DFT results

## GaF3(01-12) at its fivefold site, ligand transfer F* + SiCl2(CH3)2 → Cl* + SiFCl(CH3)2, which hands Cl to a top Ga atom (originally bonded to 5 F), A = 2.01 nm² per surface cell
ωB97M-V//r²SCAN+rVV10 results
remark: r2SCAN+rVV10 missed its lab check on barriers
ΔE‡ relative to the adsorbed state: 0.45 eV
energy of the transition state relative to the isolated reactants: -0.62 eV
reverse barrier from the adsorbed products: 1.02 eV

## Σ31 (7-32)[11-2] symmetric tilt grain boundary in bcc Ta
r2SCAN results
remark: not checked against measurements
W_sep (to plain, relaxed crystal faces): 4.51 J m-2
ideal work of cleavage of the bulk crystal on the GB planes: 5.79 J m-2

## reaction Ir(C2H4)2(Cp)* → Ir(cyclo[CCHCHCHCH])(C2H4)2* + H* on Ir(211) precovered with 5.5 H per nm², lateral cell area: 1.82 nm²
rev-vdW-DF2 results
C-H bond length in the transition state (breaking bond): 1.54 Å
absolute value of the transition-state imaginary frequency, frozen slab: 756 cm^-1
net QTAIM charge on the adsorbate in the transition state: -0.40 e
ZPE correction to E_a,fwd: -0.17 eV

## cubic zinc telluride (ZnTe) (space group F-43m, #216), iodine replacing tellurium at the intrinsic stacking fault on the (111) plane, defect charge of +1
r2SCAN results
iodine Bader net charge at the nearest site to the fault plane: -0.48 e
distance between iodine and its closest atom, for I on the site nearest the fault plane: 2.892 Å
iodine Bader net charge away from the fault (bulk-like site): -0.48 e
shortest interatomic distance to I at a site far from the fault: 2.884 Å

## antipolar orthorhombic (Pbca) ZrO2 with La on 12.5% of the cation sites and Ta on 12.5% of the cation sites, stress-free, one quasi-random Zr24La4Ta4O64 cell
HSE06 on r²SCAN+rVV10 geometries results
remark: not checked against measurements
theoretical band gap (counting any defect levels): 4.79 eV

## amorphous In-Ga-Zn-O (In:Ga:Zn = 1:1:2), O atom (bonded to 1 In and 2 Zn; 3.10 Å from the defect) at an O vacancy holding two H (charge 0; as two H on metals; the missing O was bonded to 2 In and 2 Zn; nearest metals Zn at 1.8 Å, In at 2.2 Å, In at 2.4 Å, Zn at 3.0 Å and Ga at 3.4 Å)
LAK on r²SCAN geometries results
remark: such values missed their lab check; a learned potential made the glass
¹⁷O quadrupolar coupling constant C_Q: 4.24 MHz

## bare Cu(100), ordered monolayer of the alkyne C20H38 (R-C≡CH → RCC* + ½ H2, R = octadecyl), 4.51 molecules per nm², 2 per cell
rev-vdW-DF2 results
remark: not checked against measurements
energy change per molecule on reaction of the gas with the uncoated surface (negative if energy is released): -2.48 eV
reaction energy per unit area relative to the uncoated surface and gas-phase molecules (negative = favorable): -11.2 eV/nm²
work function of the bare surface: 4.81 eV

## amorphous HfO2 with 6.7 OH per nm², reaction O-H* + Ru(EtCp)(NC4H4) → O-Ru(NC4H4)* + EtCpH (Ru(EtCp)(NC4H4) = (ethylcyclopentadienyl)(pyrrolyl)ruthenium), 1.19 nm² cell
r²SCAN+rVV10 results
remark: one patch of a glass that a learned potential made
bond distance of the new Ru-O bond in the final state: 2.14 Å